Simulation summary

## Tl3SbS4 (P-1, #2)
r²SCAN+rVV10 results
C44: 8.5 GPa
C55: 6.8 GPa
C66: 9.4 GPa
C14: 0.6 GPa
C15: 0.6 GPa
C16: 0.6 GPa

## BaIr3Ga2 (P6/mmm, #191)
DFT-r2SCAN results
cell volume per atom: 18 Å³ per atom

## Y3Sc2Ge3 (P6_3/mcm, #193)
DFT-r2SCAN results
μ_0M_s: 0.045 T
Fermi-level spin polarization: 19 %

## NbFeNiRu (Pmmm)
DFT-r2SCAN results
Nb 4d contribution to N(E_F) in states per eV per Nb atom: 0.34
Fe 3d contribution to N(E_F) in states per eV per Fe atom: 0.67
Ni 3d contribution to N(E_F) in states per eV per Ni atom: 0.34
Ru 4d contribution to N(E_F) in states per eV per Ru atom: 0.41

## Ba2BeP2 (Ibam, #72)
DFT-HSE06 results
calculated smallest direct band-gap energy E_g,dir: 1.17 eV
calculated band gap with SOC: 1.09 eV

## MnIn2Se3S (P1, #1)
r²SCAN+rVV10 results
net magnetic moment μ: 0.0 Bohr magnetons per atom

## LaMgAl (P-62m, #189)
DFT-r2SCAN results
L*: 84
CIELAB a*: 0.00
CIE b*: 0.00
CIE 1976 a,b chroma: 1

## YWFe11 (Imm2, #44)
DFT-r2SCAN results
Y 4d contribution to N(E_F) in states per eV per Y atom: 0.44
W 5d contribution to N(E_F) in states per eV per W atom: 1.18
Fe 3d contribution to N(E_F) in states per eV per Fe atom: 0.43

## K2Zr(OH)6 (R-3, #148)
r²SCAN + SOC results
spin splitting ΔE_VB: 0.00 meV
valence-band spin-splitting constant: 0.00 eV Å
conduction-band spin splitting: 0.00 meV
spin-splitting parameter α of the conduction band: 0.00 eV Å

## C6H4BrNO2 (P2_1/c, #14)
r²SCAN+rVV10 shifted to the HSE06 gap results
lowest photon energy with direct absorption coefficient α_dir ≥ 1 μm⁻¹: 4.41 eV
calculated offset of the absorption onset above the band gap: 0.11 eV
lowest photon energy with direct absorption coefficient α_dir ≥ 10 μm⁻¹: 4.57 eV
α at 589 nm (direct transitions only): 0.00 per μm
ideal PCE at 0.5 μm absorber thickness (direct transitions only): 0.0 %

## Ag3(NO3)2(SCN) (P-1, #2)
r²SCAN shifted to the HSE06 gap results
lowest photon energy with direct absorption coefficient α_dir ≥ 1 μm⁻¹: 3.78 eV
calculated offset of the absorption onset above the band gap: 0.38 eV
lowest photon energy with direct absorption coefficient α_dir ≥ 10 μm⁻¹: 4.62 eV
α at 589 nm (direct transitions only): 0.00 per μm
ideal PCE at 0.5 μm absorber thickness (direct transitions only): 0.5 %

## SrH4P2O6 (P-1)
r²SCAN+rVV10 results
C44: 16.0 GPa
C55: 22.7 GPa
C66: 31.4 GPa
C14: 0.4 GPa
C15: 0.2 GPa
C16: -1.3 GPa